Lu6Ni2Sn (Immm, No. 71)
functional: r2SCAN
real permittivity ε′ at 633 nm: -1.4
imaginary relative permittivity (2nk) at 633 nm: 19